Relaxed structures from a DFT study of an O vacancy near the interface of Al2O3 on In-terminated InP(001)

They can include metastable forms and reference structures, such as a clean host or a free molecule. Learned potentials proposed many of the starting structures, and made any amorphous part.

A periodic cell (Al58H2In56O97P48), relaxed in HSE06:
261
Lattice="11.8136 0 0 0 11.8136 0 0.3338 0.4991 31.6408" pbc="T T T"
In 2.706 3.275 0.123
In 6.429 5.661 0.11
In 11.581 6.366 0.145
O 7.893 10.832 0.122
In 9.001 3.048 0.171
In 3.318 8.872 0.341
In 0.444 11.718 0.434
In 6.075 11.819 0.5
In 8.865 9.165 0.883
P 4.497 4.686 1.582
P 7.436 1.771 1.721
P 10.321 4.683 1.662
P 1.532 7.535 1.667
P 1.57 1.708 1.816
P 7.305 7.45 1.823
P 4.472 10.534 1.921
P 10.549 10.652 1.988
In 3.046 6.118 3.142
In 11.836 3.222 3.162
In 5.908 3.26 3.165
In 3.03 0.266 3.329
In 8.935 0.326 3.261
In 8.889 6.076 3.265
In 0.192 9.021 3.267
In 5.926 9.017 3.335
P 4.547 1.741 4.73
P 10.4 1.783 4.742
P 1.566 4.642 4.654
P 7.404 4.633 4.745
P 10.423 7.572 4.693
P 7.483 10.553 4.689
P 4.423 7.571 4.768
P 1.574 10.556 4.776
In 6.003 0.216 6.179
In 11.866 0.239 6.174
In 3.014 3.185 6.173
In 8.902 3.198 6.226
In 0.094 6.108 6.16
In 5.952 6.128 6.207
In 8.958 9.075 6.162
In 3.021 9.088 6.253
P 1.541 1.708 7.663
P 7.449 1.692 7.697
P 4.479 4.649 7.683
P 10.412 4.667 7.675
P 1.527 7.597 7.689
P 7.453 7.623 7.656
P 4.516 10.577 7.689
P 10.4 10.565 7.662
In 3.015 0.235 9.142
In 5.964 3.182 9.148
In 11.877 3.176 9.143
In 3.013 6.127 9.149
In 8.933 6.152 9.131
In 5.982 9.087 9.149
In 11.861 9.086 9.14
In 8.933 0.215 9.154
P 4.483 1.715 10.63
P 10.411 1.694 10.636
P 1.518 4.676 10.631
P 7.453 4.676 10.612
P 4.507 7.59 10.627
P 10.401 7.609 10.641
P 1.516 10.575 10.618
P 7.453 10.557 10.639
In 2.979 9.057 12.041
In 11.867 0.217 12.137
In 5.989 0.256 12.084
In 2.995 3.199 12.079
In 8.938 3.205 12.072
In 5.997 6.138 12.121
In 11.868 6.137 12.133
In 8.915 9.069 12.108
P 4.469 10.539 13.465
P 1.51 1.766 13.583
P 7.465 1.759 13.555
P 4.49 4.649 13.569
P 10.399 4.643 13.616
P 1.523 7.637 13.611
P 7.494 7.581 13.638
P 10.355 10.546 13.607
In 3.036 12.046 14.904
In 8.911 0.281 15.047
In 3.011 6.116 15.023
In 5.984 9.162 14.957
In 5.947 3.171 15.054
In 11.84 3.186 15.146
In 11.776 9.034 15.103
In 8.956 6.07 15.153
P 4.635 1.472 16.446
P 4.594 7.587 16.437
P 1.413 10.736 16.381
P 7.279 10.756 16.462
P 10.394 1.649 16.632
P 7.424 4.575 16.626
P 1.57 4.689 16.567
P 10.492 7.45 16.723
In 2.949 9.104 17.466
In 8.802 9.101 17.535
In 3.032 2.924 17.646
In 6.304 6.424 17.951
In 8.813 2.964 18.142
In 0.299 0.444 18.161
In 6.021 0.336 18.444
In 0.477 6.15 18.418
O 1.479 7.938 18.394
O 7.272 8.099 18.588
O 1.488 2.027 18.776
O 7.743 1.385 19.139
O 4.39 3.314 19.165
H 9.577 4.01 19.285
O 2.663 10.12 19.332
O 8.605 10.203 19.362
O 3.33 5.987 19.685
O 4.297 0.667 19.767
Al 1.288 8.982 19.78
O 5.605 10.239 19.818
O 0.663 4.593 19.892
Al 7.105 9.28 19.906
Al 4.546 4.817 20.008
O 6.02 5.818 19.958
O 11.399 9.343 20.031
O 11.489 11.784 20.079
Al 1.088 2.914 20.231
Al 10.066 10.642 20.332
Al 3.948 10.834 20.339
O 11.699 6.951 20.648
Al 4.351 2.228 20.739
Al 7.918 1.409 20.949
O 11.382 2.449 21.005
O 6.215 2.181 21.114
O 2.234 8.332 21.144
O 2.548 2.919 21.241
Al 3.034 6.804 21.154
O 9.484 0.439 21.337
Al 0.406 5.49 21.375
O 7.11 8.219 21.373
Al 6.155 6.698 21.529
Al 10.924 8.334 21.518
O 4.702 4.009 21.596
O 9.524 9.546 21.633
O 8.492 3.049 21.683
Al 11.33 0.774 21.784
O 3.127 10.661 22.025
Al 10.214 3.234 22.112
Al 6.659 3.657 22.116
O 2.06 5.64 22.141
O 4.494 6.89 22.145
O 7.258 11.957 22.143
O 4.251 1.182 22.34
O 10.877 4.869 22.365
O 6.884 5.421 22.538
O 1.187 0.896 22.561
Al 3.013 4.062 22.599
O 9.791 7.375 22.636
Al 8.403 8.567 22.678
O 0.29 9.04 22.71
Al 2.111 9.262 22.672
Al 5.917 1.066 22.825
Al 2.824 0.368 22.98
Al 8.901 11.506 23.011
O 10.8 11.45 23.209
O 10.904 2.314 23.455
O 6.467 2.663 23.567
Al 10.18 5.976 23.591
O 1.538 3.73 23.767
O 2.862 8.093 23.809
Al 0.95 2.047 23.948
O 4.074 4.734 23.894
Al 3.767 6.539 23.942
O 8.434 9.976 23.862
O 7.511 7.697 24.007
Al 11.703 10.205 24.004
O 8.769 1.096 24.165
Al 7.22 5.987 24.226
O 1.703 10.24 24.329
O 8.891 5.169 24.441
O 2.747 1.233 24.541
O 6.093 0.434 24.614
O 11.612 6.371 24.585
Al 7.273 1.735 24.808
Al 1.099 5.114 24.859
O 5.24 6.792 24.875
Al 10.206 1.67 25.12
Al 2.329 8.851 25.3
Al 8.026 8.957 25.291
O 11.988 1.457 25.41
Al 4.997 4.645 25.411
O 6.746 4.781 25.427
O 2.516 6.006 25.359
O 10.825 9.548 25.393
O 6.208 9.557 25.6
O 9.262 7.573 25.804
Al 11.112 7.731 25.812
Al 8.451 4.136 25.945
O 10.148 3.336 26.022
Al 3.666 1.44 26.06
O 4.583 3.023 26.131
Al 5.346 8.1 26.07
Al 6.027 11.257 26.104
O 7.774 2.497 26.246
O 1.027 8.434 26.442
O 9.643 0.491 26.519
O 0.979 4.33 26.451
O 3.631 8.573 26.464
O 4.512 11.839 26.771
O 8.416 9.754 26.886
Al 10.058 10.564 26.875
Al 0.725 0.975 26.967
O 4.463 5.411 27.027
Al 2.59 5.123 27.104
O 12.05 11.163 27.098
O 10.998 6.549 27.186
O 2.339 1.507 27.26
Al 11.391 3.586 27.262
Al 9.223 6.65 27.308
O 6.483 7.486 27.306
O 8.567 5.05 27.495
O 6.886 12.071 27.477
Al 8.364 1.32 27.651
Al 0.554 9.611 27.718
Al 4.778 3.678 27.893
O 11.542 1.983 28.04
Al 2.78 8.022 27.983
O 1.898 6.473 28.063
O 10.737 9.376 28.203
O 3.041 3.85 28.302
Al 7.568 8.887 28.33
Al 5.563 6.366 28.398
Al 12.046 6.16 28.525
O 4.81 2.09 28.621
Al 5.268 12.171 28.606
O 6.086 4.656 28.694
O 8.789 7.516 28.711
O 1.973 9.492 28.742
O 8.356 2.669 28.794
O 11.632 4.466 28.818
O 6 9.652 28.821
Al 2.993 2.025 28.902
O 4.169 7.492 28.853
Al 7.799 4.261 28.979
O 9.329 12.187 29.114
O 3.446 12.005 29.312
Al 10.871 1.156 29.482
Al 10.026 8.471 29.634
O 11.536 7.225 29.748
O 8.523 9.655 29.694
Al 2.06 11.051 29.765
Al 5.174 8.555 29.888
O 0.384 11.839 29.933
O 6.229 7.103 30.017
Al 8.056 11.303 30.007
O 1.797 2.384 30.15
O 6.407 12.062 30.055
Al 0.521 3.571 30.222
O 10.905 2.514 30.714
O 8.086 4.814 30.673
H 4.364 3.201 30.796
O 1.239 4.848 31.204
O 10.364 8.473 31.381
O 2.137 10.74 31.467

A periodic cell (Al58H2In56O98P48), relaxed in r2SCAN:
262
Lattice="11.8136 0 0 0 11.8136 0 0.3338 0.4991 31.6408" pbc="T T T"
In 0.273 0.116 0.054
In 6.425 5.649 0.108
In 2.676 3.233 0.236
In 11.637 6.238 0.186
In 5.999 0.104 0.354
In 8.981 3.211 0.384
In 8.888 9.186 0.688
In 2.825 9.201 0.936
P 4.456 4.68 1.567
P 7.388 1.749 1.723
P 1.421 1.657 1.797
P 10.341 4.74 1.834
P 7.304 7.481 1.755
P 1.381 7.446 1.867
P 10.518 10.681 1.876
P 4.488 10.694 1.991
In 8.909 0.243 3.231
In 5.855 3.228 3.171
In 11.797 3.166 3.243
In 3.059 6.076 3.224
In 8.812 6.144 3.304
In 5.921 9.003 3.294
In 11.778 9.074 3.329
In 2.9 0.328 3.374
P 1.53 4.621 4.7
P 7.345 4.63 4.74
P 7.422 10.545 4.699
P 10.318 1.736 4.764
P 4.474 1.757 4.758
P 4.411 7.594 4.774
P 10.326 7.576 4.787
P 1.494 10.543 4.784
In 5.942 0.21 6.182
In 11.809 0.233 6.207
In 2.975 3.19 6.237
In 8.843 3.19 6.229
In 5.918 6.126 6.227
In 11.863 6.099 6.19
In 8.875 9.097 6.224
In 2.966 9.091 6.255
P 1.497 1.695 7.691
P 7.396 1.683 7.702
P 10.364 4.648 7.686
P 4.449 4.658 7.715
P 1.491 7.593 7.701
P 7.4 7.613 7.696
P 4.466 10.569 7.698
P 10.354 10.564 7.701
In 2.98 0.227 9.167
In 8.889 0.224 9.176
In 5.934 3.178 9.171
In 11.835 3.169 9.165
In 2.977 6.132 9.174
In 8.904 6.145 9.152
In 5.931 9.087 9.175
In 11.827 9.078 9.163
P 4.457 1.708 10.648
P 1.485 4.67 10.642
P 7.431 4.666 10.631
P 1.486 10.563 10.637
P 10.379 1.686 10.657
P 4.474 7.583 10.652
P 10.377 7.595 10.662
P 7.42 10.551 10.652
In 5.973 0.255 12.107
In 2.971 3.202 12.091
In 8.921 3.204 12.097
In 5.978 6.134 12.138
In 2.952 9.051 12.065
In 8.892 9.067 12.118
In 11.841 0.206 12.157
In 11.846 6.124 12.16
P 4.46 10.526 13.475
P 1.488 1.763 13.584
P 7.458 1.751 13.575
P 4.477 4.641 13.58
P 10.389 4.624 13.646
P 1.508 7.623 13.63
P 7.485 7.571 13.647
P 10.333 10.535 13.624
In 3.027 0.235 14.893
In 3.011 6.113 15.043
In 5.99 9.162 14.969
In 8.918 0.289 15.078
In 5.938 3.165 15.067
In 11.756 9.012 15.116
In 11.835 3.162 15.179
In 8.938 6.057 15.171
P 4.637 1.448 16.438
P 4.609 7.584 16.447
P 1.405 10.726 16.351
P 7.294 10.744 16.478
P 7.417 4.56 16.645
P 1.581 4.67 16.571
P 10.413 1.62 16.684
P 10.48 7.429 16.738
In 2.962 9.12 17.446
In 3.057 2.915 17.65
In 8.832 9.108 17.579
In 6.323 6.434 17.96
In 0.355 0.38 18.199
In 8.84 2.979 18.166
O 1.492 7.929 18.341
In 6.043 0.333 18.44
In 0.472 6.143 18.395
O 7.302 8.095 18.631
O 1.514 2.001 18.773
O 7.76 1.397 19.148
O 4.457 3.288 19.146
H 9.601 4.055 19.289
O 2.598 10.174 19.289
O 8.576 10.249 19.388
O 3.396 5.96 19.633
Al 1.254 8.965 19.731
O 4.311 0.666 19.752
O 5.583 10.21 19.79
O 0.688 4.585 19.868
Al 7.103 9.292 19.934
O 11.325 9.306 19.884
Al 4.611 4.797 19.979
O 6.086 5.804 19.972
O 11.543 11.745 20.131
Al 1.104 2.905 20.214
Al 10.066 10.662 20.323
Al 3.936 10.828 20.287
O 11.761 6.967 20.616
Al 4.351 2.214 20.734
Al 7.932 1.411 20.955
O 11.394 2.445 20.981
O 2.317 8.318 21.03
O 6.221 2.17 21.138
Al 3.085 6.78 21.101
O 2.579 2.926 21.198
O 9.503 0.465 21.336
Al 0.439 5.49 21.348
O 7.14 8.249 21.417
Al 10.934 8.345 21.448
Al 6.192 6.716 21.529
O 4.735 4.017 21.582
O 9.564 9.575 21.642
O 8.499 3.061 21.689
Al 11.36 0.785 21.794
O 3.197 10.65 21.965
Al 10.235 3.227 22.1
Al 6.672 3.686 22.119
O 2.098 5.631 22.101
O 4.524 6.899 22.126
O 7.273 11.958 22.15
O 10.893 4.867 22.316
O 4.227 1.191 22.354
O 0.387 9.153 22.478
Al 2.189 9.249 22.55
O 1.213 0.894 22.551
Al 3.049 4.056 22.57
O 6.905 5.455 22.561
O 9.843 7.388 22.604
Al 8.459 8.604 22.722
Al 5.911 1.09 22.793
Al 8.927 11.544 23.032
Al 2.821 12.116 23.003
O 10.817 11.491 23.229
O 10.946 2.308 23.444
Al 10.204 5.968 23.546
O 6.442 2.71 23.582
O 1.587 3.707 23.732
O 2.845 8.084 23.752
O 4.12 4.744 23.87
Al 3.819 6.561 23.937
O 8.519 10.024 23.909
Al 11.779 10.197 23.864
Al 0.991 2.021 23.976
O 7.624 7.748 24.081
O 8.756 1.164 24.157
O 1.812 10.336 24.187
Al 7.214 6.053 24.252
O 8.905 5.207 24.426
O 2.714 1.239 24.542
O 11.662 6.303 24.531
O 6.068 0.459 24.559
Al 7.248 1.764 24.808
Al 1.161 5.085 24.817
O 5.339 6.835 24.82
Al 10.235 1.66 25.101
O 11.095 9.283 25.118
Al 2.409 8.977 25.21
O 2.569 5.997 25.343
Al 5.039 4.541 25.363
O 6.775 4.793 25.436
Al 8.231 9.016 25.376
O 12.008 1.472 25.466
Al 11.206 7.672 25.728
O 6.365 9.602 25.655
O 10.156 3.359 25.946
Al 8.479 4.147 25.897
O 9.354 7.552 25.873
Al 5.496 8.129 26.024
Al 5.941 11.274 26.004
Al 3.56 1.434 26.076
O 4.539 2.984 26.118
O 7.714 2.538 26.282
O 3.784 8.665 26.278
O 1.037 4.289 26.403
O 9.618 0.559 26.497
O 1.263 8.52 26.511
O 4.415 11.809 26.707
O 4.531 5.367 26.988
O 8.596 9.732 27.034
Al 0.601 1.031 27.103
Al 2.629 5.096 27.068
Al 11.39 3.635 27.21
O 11.173 6.548 27.153
O 2.268 1.499 27.329
Al 9.401 6.563 27.32
O 6.649 7.486 27.297
O 11.893 11.223 27.274
O 6.758 12.123 27.345
Al 8.271 1.262 27.53
O 8.7 4.964 27.506
Al 9.97 10.849 27.55
Al 2.835 8.049 27.738
Al 0.637 9.675 27.77
Al 4.784 3.698 27.873
O 2.042 6.47 28.03
O 11.372 2.074 28.089
O 3.047 3.866 28.338
Al 5.654 6.329 28.306
Al 7.838 8.709 28.374
O 10.878 9.35 28.388
Al 5.254 0.465 28.507
Al 0.393 6.187 28.515
O 4.339 7.617 28.546
O 4.788 2.143 28.603
O 6.209 4.594 28.614
O 2.156 9.482 28.658
O 8.641 2.537 28.846
O 11.724 4.52 28.751
O 8.985 7.35 28.778
O 9.011 11.893 28.814
Al 2.963 2.017 28.948
Al 7.925 4.18 28.984
O 6.443 9.686 29.018
O 3.588 12.005 29.306
Al 10.214 1.551 29.477
Al 10.219 8.343 29.74
Al 5.271 8.576 29.714
O 11.727 7.203 29.786
O 8.749 9.471 29.845
Al 2.902 10.543 29.888
Al 7.738 10.958 29.864
O 6.35 12.156 29.931
O 6.164 7.055 30.001
O 1.649 2.269 30.134
Al 0.466 3.592 30.18
O 11.1 12.088 30.251
O 10.704 2.89 30.695
O 8.066 4.772 30.675
O 4.105 9.442 30.655
H 4.227 2.963 30.872
O 1.259 4.82 31.193
O 1.933 10.842 31.306
O 10.419 8.233 31.514
O 7.896 11.116 31.636
